Computed values

At the PBEsol on HSE06 geometries level, Ge on Zr's site next to Sr on Zr's site in monoclinic ZrO2 in P21/c (charge -1, spin 1/2, about C1 symmetry, nucleus: Zr with 7 O at 2.07 to 2.21 Å, 2.16 Å from the atom with the most spin) (remark: this charge is never the stable one; the isotropic part lacks core polarization) shows an axial ⁹¹Zr hyperfine coupling b (A∥ = a + 2b) of 0.26 MHz.